Calculated properties

Pd₄SbSn₃Sr₂ (P-4m2); r2SCAN; density 7.64 g/cm³
PtC₄O₂N₂H₁₀Cl₂ (P-1); r²SCAN+rVV10 shifted to the HSE06 gap; onset of direct absorption at 1 per μm 4.60 eV; calculated onset above band gap 0.32 eV; onset of direct absorption at 10 per μm 5.11 eV; direct absorption at 589 nm 0.00 per μm; efficiency of an ideal solar cell 0.5 μm thick by direct absorption 0.0 %
CoPSe (Pbca); r2SCAN; bulk over shear modulus 1.22; longitudinal sound speed 6.74 km/s; transverse sound speed 4.22 km/s; mean sound speed 4.65 km/s; Debye temperature 565 K; minimum lattice thermal conductivity 1.4 W/(m K)
Sc4TaRu5 (P4/mmm); r2SCAN; absorption of a small sphere in water (400 to 700 nm) 12 μm²/μm³; absorption of a small sphere in water (700 to 1350 nm) 7.6 μm²/μm³
ordered AgSn₀.₅Ge₀.₅S₂ (Pmn2₁); r2SCAN; electron mass (along c) 0.55 m_e; electron mass (along a) 0.62 m_e; electron mass (along b) 1.8 m_e
RhRu₆V₅ (Immm); r2SCAN; states at the Fermi level 0.81 per eV per atom
Br₆CdGeK₂ (R3); r²SCAN+rVV10 shifted to the HSE06 gap; refractive index at 589 nm (across c) 2.21; refractive index at 589 nm (along c) 2.19
Cl₂CrO₂ (P2₁); r²SCAN+rVV10; electrons per atom (filled shells, Cr 3d) 4.1; band centre from the valence band top (filled shells, Cr 3d) -3.25 eV; electrons per atom (filled shells, Cl 3p) 5.2; band centre from the valence band top (filled shells, Cl 3p) -1.37 eV; electrons per atom (filled shells, O 2p) 4.4; band centre from the valence band top (filled shells, O 2p) -2.22 eV
GeO₂Rb₂S (P-1); r2SCAN; mean electron effective mass 0.43 electron masses
Bi₂FeMnO₆ (P1); r²SCAN+U; sizes of spin moments (with spin-orbit coupling, Mn) 3.31 μB; sizes of spin moments (with spin-orbit coupling, Fe) 3.89 μB
C₄Hf₅O (C2/m); r2SCAN; elastic constant (C44) 183 GPa; elastic constant (C55) 188 GPa; elastic constant (C66) 186 GPa; elastic constant (C15) -2.9 GPa; elastic constant (C25) -9.7 GPa; elastic constant (C35) 16.4 GPa
C₂₀H₂₈Br₂N₈ (P-1); r²SCAN+rVV10; energy above hull 238 meV/atom; cohesive energy 4.55 eV/atom; density 1.69 g/cm³